{"formula": "InGaZnO4", "case": "recoiling O atom, layered, Ga/Zn-ordered structure, axes b < a < c, bonded to 3 In and 1 Zn, 182-atom cell at 0 K, kicked along [-0.12 -1 0.98], 48° from pointing at a bonded neighbour, on a line that passes 0.6 Å from the Ga atom 4.5 Å ahead, one trajectory after a recoil of 15.7 eV", "xc": "HSE06 on r²SCAN geometries", "remark": "not checked against measurements; may be off, as a trajectory didn't conserve energy well", "maximum potential energy along the trajectory relative to the perfect crystal [eV]": 12.42}
{"formula": "zinc-blende GaAs", "sg": "F-43m", "case": "Ga on As's site next to O on As's site, in its lowest form at each charge", "xc": "r2SCAN meta-GGA", "remark": "the spin is unsure", "lowest principal elastic dipole moment at charge +1 and E_F = E_v (positive sign: defect expands the lattice) [eV]": -14.1, "elastic dipole tensor, middle principal component, q = +1, E_F at VBM, positive if the defect expands the lattice [eV]": -5.9, "largest principal value of the elastic dipole tensor in charge state +1 with the Fermi level at the VBM (positive for lattice expansion) [eV]": 7.3}